compound & space group & case & theory & remark & overall reaction energy per atom removed [eV] \\
\hline
bulk solid LaF3 & P-3c1 & etch reaction LaF3(s) + 2 CH3SH(g) → LaF(SCH3)2(g) + 2 HF(g) & RPBE//r2SCAN+rVV10 & only r2SCAN+rVV10 has a lab check's verdict & 4.40 \\
(100) surface of LiF & - & reaction Li* + F* + 2 THF(g) → Li vacancy + LiF(THF)2(g) at a top Li atom (originally bonded to 5 F), surface area of 1.18 nm² per cell & RPBE//r2SCAN+rVV10 & not checked against measurements & 2.15 \\
bulk solid CdF2 & Fm-3m & etch reaction CdF2(s) + H2(g) → CdHF(g) + HF(g) & r2SCAN+rVV10 & - & 3.27 \\
fluorinated (0001)-oriented alpha-phase Al2O3, fluorine areal density 10.2×10¹⁴ cm⁻² & - & reaction Al* + 3 F* + 2 THF(g) → Al vacancy + AlF3(THF)2(g) at a top Al atom (originally bonded to 3 F and 3 O), on a reconstructed surface, cell area 1.37 nm² & ωB97M-V//r2SCAN+rVV10 & not checked against measurements; the surface has many rebuilt forms, and lower ones may exist & 2.12 \\
YF3(010) carrying one additional YF3 formula unit & - & reaction Y* + 3 F* + 3 Hhfac(g) → Y(hfac)3(g) + 3 HF(g) at the added Y atom (originally bonded to 6 F), surface area of 1.66 nm² per cell & ωB97M-V//r2SCAN+rVV10 & r2SCAN+rVV10 missed its lab check on which materials etch & 1.41 \\
Ni(111) with an adatom & - & reaction Ni* + 2 HCl(g) + 2 CO(g) → NiCl2(CO)2(g) + H2(g) at the added Ni atom (originally bonded to 3 Ni), 1.30 nm² cell & rev-vdW-DF2//r2SCAN+rVV10 & not checked against measurements & -2.01 \\
HfF4(100) carrying one additional HfF4 formula unit & - & reaction Hf* + 4 F* + 2 H(Me2amd)(g) → HfF2(Me2amd)2(g) + 2 HF(g) (Me2amd = N,N'-dimethylacetamidinate) at the added Hf atom (originally bonded to 6 F), surface area of 1.52 nm² per cell & RPBE//r2SCAN+rVV10 & r2SCAN+rVV10 missed its lab check on which materials etch & 1.10 \\
bulk solid MgF2 & P42/mnm & etch reaction MgF2(s) + NH3(g) → MgF(NH2)(g) + HF(g) & ωB97M-V//r2SCAN+rVV10 & only r2SCAN+rVV10 has a lab check's verdict & 5.45 \\
fluorinated monoclinic HfO2(-111), with 18.3 F per nm² & - & reaction Hf* + 4 F* + 3 Zn(C2H5)2(g) → Hf vacancy + HfF(C2H5)3(g) + 3 ZnF(C2H5)(g) at a top Hf atom (originally bonded to 6 F; already out on the surface, 6.3 Å from its lattice site), in a rebuilt form of the surface, 1.31 nm² cell & rev-vdW-DF2//r2SCAN+rVV10 & r2SCAN+rVV10 missed its lab check on which materials etch; the surface has many rebuilt forms, and lower ones may exist; the surface is metastable, as it has a lower form & 5.50 \\
ZnF2(110) carrying one additional ZnF2 formula unit & - & reaction Zn* + 2 F* + 2 Si(CH3)3(OCH3)(g) → Zn(OCH3)2(g) + 2 SiF(CH3)3(g) at the added Zn atom (originally bonded to 5 F), surface area of 1.65 nm² per cell & ωB97M-V//r2SCAN+rVV10 & r2SCAN+rVV10 missed its lab check on which materials etch & 2.19 \\
bulk solid MnCl2 & R-3m & etch reaction MnCl2(s) + dmpe(g) → MnCl2(dmpe)(g) (dmpe = 1,2-bis(dimethylphosphino)ethane) & rev-vdW-DF2//r2SCAN+rVV10 & only r2SCAN+rVV10 has a lab check's verdict & 0.14 \\
(001) surface of SnF4 & - & reaction Sn* + 4 F* + 3 H2O(g) → Sn vacancy + SnF(OH)3(g) + 3 HF(g) at a top Sn atom (originally bonded to 6 F), surface area of 1.65 nm² per cell & RPBE//r2SCAN+rVV10 & r2SCAN+rVV10 missed its lab check on which materials etch & 2.29 \\